Simulation summary

| formula | symmetry | case | functional | remark | result |
|---|---|---|---|---|---|
| α-cristobalite SiO2(101) with 4.9 single silanols per nm² | - | band of the C-C stretch of CH bonded to two C and Mg (mixed with the bend of CH bonded to two C and Mg; the higher in wavenumber of 2 such; 2 modes per cell) at the reacting site after the step O-SiMe3* + MgCp2 → O-Mg(C5H5)* + Si(C5H5)Me3 (earlier: SiMe3(NMe2) binds at O-H and loses NMe2 as HNMe2), 1.6 nm² cell | rev-vdW-DF2 | such values missed their lab check in r2SCAN+rVV10; the product may have lower forms | intensity-weighted harmonic frequency ΣI_iω_i/ΣI_i 1344 cm^-1 |
| amorphous InGaZnO₄ slab bearing 6.9 OH per square nanometer of surface | - | band of the Si-Cl stretch of Cl bonded to Si (mixed with the skeletal bend at Si bonded to Cl, two O and Si; the lower in wavenumber of 2 such; one mode per cell) at the reacting site after the step O-H* + O-Si(SiCl3)Cl2* → (O)2Si(SiCl3)Cl* + HCl (earlier: Si2Cl6 binds at O-H and loses Cl as HCl; SiCl3 = trichlorosilyl), cell area 1.2 nm² | rev-vdW-DF2 | one small patch, and a learned potential made the glass; the product may have lower forms | mean internuclear distance r of the bonds taking part in the stretch 2.127 Å |
| amorphous multicomponent oxide with In, Ga and Zn cations in a mole ratio of 3:2:1 | - | O atom (bonded to 3 In and 1 Ga; 2.86 Å from the defect) at an O vacancy holding one H (charge +1; as H on metal; the missing O was bonded to 3 In and 1 Ga; nearest metals In at 2.1 Å, In at 2.3 Å, In at 2.3 Å, Ga at 2.4 Å and Ga at 3.7 Å) | r²SCAN | not checked against measurements; a learned potential made the glass; without the cell's charged background, about 0.2 eV higher per unit of positive charge; with the core hole its sign may differ | O 1s XPS binding energy shift (initial-state approximation) referenced to the mean of all O sites in the defect-free film 0.36 eV; ΔE_B(O 1s, initial state) with respect to the same site in the defect-free cell 0.19 eV |
| cubic yttria | - | Zr_Y–Oᵢ pair, charge -2, C1 symmetry, local vibrational mode: the highest of 2, mainly a stretch of Zr-O | RPBE at r²SCAN's lattice | its lab check passed, but had no case like this | harmonic wavenumber 663 cm^-1 |
| clean Al(111) surface after addition of 4.8 Br/nm² | - | recoil ejection of AlBr2 from the surface, one trajectory at a recoil energy of 4.764 eV, collective outward-normal kick to AlBr₂, 1 Al-Al and 1 Al-Br surface bonds, Al 0.98 Å below the highest atom, 0.83 nm² cell, 0 K | r²SCAN molecular dynamics | - | rise in potential energy 268.88 fs into the simulation 3.63 eV; rise in potential energy 413.02 fs into the simulation 3.02 eV |
| indium(III) nitride | - | vacancy on the N sublattice, q = +1, defect density 1×10²⁰ cm⁻³, RTA at 300 K, without phonon-carrier scattering | r²SCAN + T-matrix and Boltzmann transport | this method missed its lab check on dopants that give free carriers; the defect's scattering is probably a little low; a lower structure may have been missed; this charge state may not be the stable one | frequency below which phonons contribute 50% of κ_L 1.4 THz; mean free path below which phonons carry 50% of the heat 180 nm |
| a Si dangling bond (backed by one Ge, one O and one Si) with B in place of the Si near the interface of SiO2 on Si0.5Ge0.5(001) strained to Si | - | 0.7 Å into the Si0.5Ge0.5 from interface 2 | HISS | one site in one model; not checked against measurements | passivation reaction energy (negative if exothermic) exchanging atoms with α-rhombohedral B and Si (Fermi level at mid-gap of Si0.5Ge0.5) -0.44 eV |
| beta-gallium(III) oxide | - | Mg_Ga–Si_Ga pair, charge +1, spin 1/2, on the Ga site with 4 O at a mean 1.84 Å and the Ga site with 6 O at a mean 2.00 Å, about C1 symmetry, nucleus: Mg with 6 O at 2.00 to 2.14 Å, part of the defect, 2.14 Å from the atom with the most spin | DD-PBE0 on HSE06 geometries | - | net spin within the atom's Voronoi cell -0.003 electrons |
| formation of adsorbed HF from TiF* and H*, leaving Ti*, on Si/Ti-terminated Ti₅Si₃(0001) | - | - | rev-vdW-DF2 | this method puts whole depositions too far uphill; the program warned about an electronic state | Δ_rE for separately adsorbed species 3.10 eV |
| monoclinic zirconium dioxide | P2₁/c, no. 14 | Al_Zr–Si_Zr pair, charge 0, spin 1/2, about C1 symmetry, nucleus: Al with 6 O at 1.87 to 2.02 Å, part of the defect, 4.98 Å from the atom with the most spin | HSE06 | a lower, rearranged state exists; the isotropic part lacks core polarization | ²⁷Al isotropic hyperfine coupling constant 0.04 MHz; axial part b of the aluminum-27 hyperfine interaction (A∥ = A_iso + 2b) 0.31 MHz |
| (0001) face of 4H-SiC with each surface silicon capped by a single OH group | - | band of the O-H stretch of hydrogen-bonded OH bonded to Si (the 3rd highest in wavenumber of 3 such; one mode per cell) at the reacting site after the step O-H* + HfCl4 → O-HfCl3* + HCl, cell area 1.0 nm² | PBEsol | not checked against measurements; an idealized termination; the product may have lower forms; rough, from few k-points | per-cell infrared absorption intensity summed over x and y in the surface plane 1300 km/mol |
| N₂H₄* + Cl* → NH₂NH* + HCl* on Rh(211) predosed to 5.6 Cl per nm² | - | surface cell area 1.07 nm² | optB88-vdW//rev-vdW-DF2 | not checked against measurements | Δ_rE for separately adsorbed species 0.76 eV |
| amorphous multicomponent oxide with In, Ga and Zn cations in a mole ratio of 1:1:4 | - | O atom (bonded to 1 Ga and 2 Zn; 2.96 Å from the defect) at an O vacancy with one H 3.4 Å away (charge -1; as H on metal; the missing O was bonded to 1 Ga and 2 Zn; the metals nearest to the vacant site are Zn at 1.6 Å, Zn at 1.7 Å, Zn at 2.1 Å, Zn at 2.2 Å and Zn at 3.3 Å) | r²SCAN | not checked against measurements; a learned potential made the glass; it may ionize in a larger cell; metals trap two of the electrons, and in HSE06 such forms are almost never as stable as charge +1; includes a lasting rearrangement of the glass; without the cell's charged background, about 0.2 eV higher per unit of positive charge; with the core hole its sign may differ | O 1s XPS binding energy shift (initial-state approximation) referenced to the mean of all O sites in the defect-free film -0.44 eV; ΔE_B(O 1s, initial state) with respect to the same site in the defect-free cell 0.15 eV |
| rutile germania | P4₂/mnm, no. 136 | Auᵢ | r²SCAN | the spin is unsure; a lower state may be missing | number of unpaired electrons (q = +5) 0.0; number of unpaired electrons (q = +4) 1; number of unpaired electrons (q = +3) 0.0; number of unpaired electrons (q = +2) 1; number of unpaired electrons (q = +1) 0.0; local magnetic moment on the Au atom in charge state +4, within its PAW sphere 0.37 μ_B |
| amorphous multicomponent oxide with In, Ga and Zn cations in a mole ratio of 2:3:1 | - | Ga atom (bonded to 4 O; to 5 O without the defect; 2.19 Å from the defect) at an O vacancy (charge 0; the missing O was bonded to 1 In and 2 Ga; nearest metals Ga at 1.6 Å, In at 1.7 Å, Ga at 2.2 Å, Zn at 2.9 Å and In at 3.1 Å) | r²SCAN | not checked against measurements; a learned potential made the glass; with the core hole its sign may differ | Ga 1s XPS binding energy shift (initial-state approximation) referenced to the mean of all Ga sites in the defect-free film 0.58 eV; ΔE_B(Ga 1s, initial state) with respect to the same site in the defect-free cell 0.18 eV |
| amorphous SiO₂ with an amorphous Al₂O₃ overlayer | - | O atom (bonded to 3 Al at 1.75 to 1.82 Å; 3.5 Å from the defect's centre; 3.4 Å into the amorphous Al2O3 from the interface) at an O vacancy with added 2 H (charge +2; 0.4 Å into the amorphous Al2O3 from the interface) in a stack | HSE06 ΔSCF | atoms' shifts narrowly missed their lab check; one small model of the interface; includes a wider rearrangement of the stack | O 1s core-level shift relative to the same atom in the defect-free structure 1.97 eV |